Computed values

Calculations on the reaction CHFClBr(g) + e⁻ → CFClBr⁺(g) + H⁻(g) + e⁻ with B2GP-PLYP-D3(BJ)//ωB97X-D3(BJ) (remark: not checked against measurements) yield a thermochemical threshold at 0 K of 11.58 eV. With HSE06, we obtain for Mg_In in free-standing monolayer InSe (remark: such values missed their lab check) a donor level (0/+) above E_v of 0.71 eV, a donor level (0/+) below E_c of 1.56 eV, a CTL (+1/0) w.r.t. vacuum of -5.73 eV, an acceptor level (-/0) above E_v of 1.11 eV, an acceptor level (-/0) below E_c of 1.16 eV and a CTL (0/-1) w.r.t. vacuum of -5.33 eV. Calculations on MgCp2 adsorbed on α-cristobalite SiO2(101) with 2.4 OSiMe3 and 2.4 OH per nm² (molecular adsorbate, areal density 0.61 nm⁻²) with ωB97M-V//r²SCAN+rVV10 (remark: not checked against measurements; one of several forms of this termination) yield an adsorption energy, negative when adsorption is favourable of -0.52 eV. Calculations on H interstitial in amorphous InGaZnO4 (cooling rate 3 K/ps) with DD-PBE0 + transition-state theory with r²SCAN prefactors (remark: a learned potential made the glass; the activation energy is too high, to judge by measurements) yield a standard deviation among samples of the activation energy of the defect diffusivity D, charge +1, 100 to 400 °C of 0.20 eV. With HSE06 ΔSCF on r²SCAN geometries, we obtain for a Ga atom (neighbours O at 1.85, 1.86, 1.87 and 1.90 Å; nearest metal Zn at 3.07 Å) in amorphous In-Ga-Zn-O (In:Ga:Zn = 1:1:4) (non-defective cell, melt-quench realization 2) (remark: not checked against measurements; a learned potential made the glass) a Ga 2p core-level shift (CLS) from the mean Ga binding energy in the pristine film of -0.09 eV. With PBE0-D3(BJ)//ωB97X-D3(BJ), we obtain for the gas-phase dissociative electron attachment e⁻ + AlH2(NEt2) → AlH2 + NEt2⁻ (remark: not checked against measurements) a thermochemical threshold at 0 K of 3.20 eV. Calculations on the gas-phase dissociative electron attachment e⁻ + triazole → C2H2N3 (SMILES C1=NC=N[N]1) + H⁻ (parent molecule: 1,2,4-triazole) with PBE0-D3(BJ)//ωB97X-D3(BJ) (remark: not checked against measurements) yield a thermochemical threshold at 0 K of 4.03 eV. With RPBE//rev-vdW-DF2, we obtain for AlH3 adsorbed on the Al-terminated θ-CuAl2(001) surface (remark: the same calculation in rev-vdW-DF2 missed its lab check on binding energies) a Gibbs adsorption energy within the harmonic approximation at 200 °C and 10 Pa of -0.31 eV, a Gibbs adsorption energy within the harmonic approximation at 300 °C and 10 Pa of -0.05 eV and a Gibbs adsorption energy within the harmonic approximation at 400 °C and 10 Pa of 0.21 eV.